[r²SCAN] L12 Cu3Al [Pm-3m], (110)-oriented surface: surface energy = 1.73 J/m2
[derived from HSE06, and from the study of doping limits (r2SCAN+rVV10, against HSE06's band edges)] chalcopyrite copper aluminum telluride: span between the two doping limits = 1.15 eV
[G0W0 from r2SCAN (with r2SCAN's spin-orbit coupling added)] rhombohedral RbSbTe2 [R-3m]: computed least direct gap by G0W0 with spin-orbit coupling = 1.58 eV, computed excess of the least direct gap over the band gap by G0W0 with spin-orbit coupling = 0.43 eV
[r²SCAN] SrHgSiSe4 [Ama2]: formation energy = -1.01 eV/atom
[r²SCAN] hexagonal InZr3N2 [P63/mmc], (10-10)-oriented surface, slab: large: adsorption energy of O by r2SCAN = -2.283 eV
[r2SCAN+U] ZnO (zinc(II) oxide): magnetic moment = 0.00 μB/atom [experiment: ZnO (P63mc): saturation moment per atom 0.0045 μB (298 K, defect-induced, 480 nm sputtered oxygen-tuned film; thicker films diamagnetic, SQUID magnetometry)]
[r2SCAN+rVV10] trigonal MgNbBr6 [P-31c]: largest atomic moment = 0.72 μB, magnetisation = 0.05 T, lead of parallel spins over the best other order = 2 meV per magnetic atom
[r²SCAN] tetragonal Pd6CuZn2 [P42/mnm], (201)-oriented surface: surface energy = 1.63 J/m2
[r2SCAN+rVV10] cubic CsAgTeS3 [P213], (111)-oriented surface (remark: from the mean of two faces 1.2 eV apart; about 0.7 eV more on a face of like energy): semilocal electron affinity = 2.85 eV, semilocal ionisation energy = 5.37 eV
[PBEsol] orthorhombic TaV3C [Pnma], N interstitial (N(i)): binding energy of one added N atom = 2.61 eV, volume that one added N atom takes up = 5.0 Å³, change of the cell's net moment with one N atom added = 0.00 μB
[r²SCAN] orthorhombic BiSbO4 (bismuth antimonate) [Pnna]: bulk modulus = 125 GPa
[PBE0] Zr2SnO6 [C2/m]: volume = 11.4 Å³/atom